First-principles data

r2SCAN+rVV10 predicts that two parallel WSi₂N₄ layers sliding from AbBcBbA BcCaCcB to AbBcBbA CaAbAaC registry (ε_biaxial = -2%, registry given bottom first, anions in caps) (remark: not checked against measurements) has a theoretical shear strength for interlayer slip of 480 MPa, a 2D stiffness coefficient C11 of a single layer of 676.5 N/m and a 2D stiffness coefficient C12 of a single layer of 209.9 N/m.
PBEsol ΔSCF on r2SCAN geometries predicts that a Re_In center in cubic In₂O₃ (charge +4, on the In site with 6 O at 2.13 to 2.23 Å, atom: O with 1 Re at 1.83 Å and 3 In at 2.38 to 2.49 Å, 1.8 Å from the defect) (remark: such values missed their lab check) has an O 1s XPS chemical shift relative to the defect-free host of 2.50 eV.
r²SCAN gives zinc in place of an tantalum atom in amorphous Cu₅₀Ta₅₀ (averaged over sites) (remark: not checked against measurements; a learned potential made the glass; only 2 sites gave a value) an energy of substitution with Zn and Ta chemical potentials taken from the bulk elements of 0.27 eV.
DD-PBE0 on HSE06 geometries gives the Be_Al–Si_Al pair in 2H-AlN (charge +1, spin 1/2, about Cs symmetry, nucleus: Al with 4 N at 1.87 to 1.90 Å, 1.89 Å from the atom with the most spin, mean of 2 alike) (remark: the isotropic part lacks core polarization) a ²⁷Al isotropic hyperfine coupling constant of -27.2 MHz and a ²⁷Al dipolar hyperfine coupling b (A∥ = a_iso + 2b) of 1.02 MHz.
r2SCAN-D4//ωB97X-D3(BJ) gives the gas-phase reaction e + BH₂(NiPr₂) → BH₂ + NiPr₂⁺ + 2e with rearrangement of the cation (remark: not checked against measurements) an Eth (thermochemical, 0 K) of 9.97 eV.
rev-vdW-DF2 gives adsorbed [Ir(acac)(CO)₂] on the (100) surface of iridium (acac: acetylacetonate) a minimum Ir(ads)-Ir(surf) bond distance of 2.70 Å, a minimum adsorbate–surface C–Ir distance of 1.99 Å, a minimum adsorbate–surface O–Ir distance of 2.04 Å, a max. C-C bond length (adsorbate) of 1.52 Å, a d_max(Ir-O) within the adsorbate of 2.25 Å and a d_max(C-O) within the adsorbate of 1.42 Å.
r2SCAN+rVV10 predicts that the short-circuited Au/PbTiO₃/Au heterostructure (tetragonal P4mm film, all layers (001)-oriented) (17 cation layers, PbO-terminated, fcc Au electrodes clamped to the film's in-plane lattice, abrupt interfaces, single-domain state) (remark: not checked against measurements) has an average out-of-plane polar cation–anion displacement in the bulk of 0.41 Å.
rev-vdW-DF2 on r2SCAN+rVV10 geometries gives isolated Sc atom on substrate-free 1H-WS₂ single layer with a same-side S vacancy pair on nearest-neighbour sites of the upper face (remark: the same calculation in r2SCAN+rVV10 missed its lab check) a binding energy at the most stable site, relative to the free atom (positive = bound) of 4.84 eV, a transition-state energy for penetration relative to the free atom of 0.22 eV, an energy at the most stable site relative to an adatom on the pristine sheet of -3.03 eV and an energy change from an adatom on the pristine sheet to the transition state for crossing the sheet of 2.03 eV.
r²SCAN predicts that Ti₂AlN (titanium aluminum nitride) in No. 194 (MAX phase, uniaxial tension along [101̄0], all other stress components relaxed) has a minimum eigenvalue of the acoustic tensor at 17.5% tensile strain of 18.0 GPa.
r²SCAN predicts that diffusion of the pair of substitutional Sb and a vacancy on Si sites along the Σ11 (113)[1-10] symmetric tilt grain boundary in fluorite NiSi2 (remark: not checked against measurements; may depend on the cell's width) has an E_seg relative to the same defect in bulk NiSi₂ (negative = bound) of -1.53 eV.
HSE gives the Ti_Si–Oᵢ pair in 4H-SiC (4H polytype, charge +1, spin 1/2, on the quasi-cubic site of Si, about Cs symmetry, nucleus: C with 3 Si at 1.86 to 1.89 Å and 1 Ti at 2.01 Å, 3.03 Å from the atom with the most spin) a smallest-magnitude principal value of the ¹³C hyperfine tensor of -1.59 MHz, a ¹³C hyperfine principal value A2 (intermediate in magnitude) of -2.76 MHz, a largest-magnitude principal value of the ¹³C hyperfine tensor of 10.4 MHz and a core-polarization contribution to the ¹³C isotropic hyperfine coupling constant of -2.85 MHz.
r2SCAN+rVV10 predicts that a surface Ge atom (bonded to 3 Ge, and to Si of the adsorbate; 1.6 Å below the adsorbate-free surface's top heavy atom) beside reacted Si2H6 (split into H3OSi (with OH from the slab, on Ge) and H4Si (with no bond to the surface)) on (OH + H)/Ge(100)-(2×1) (one pair per dimer, all OH on one side of the row) (θ = 0.78 nm⁻²) (remark: other products may be lower) has a shortest Ge-Ge bond distance of 2.45 Å, a longest Ge-Ge bond distance of 2.50 Å and a Ge–Si bond length to the adsorbate of 2.39 Å.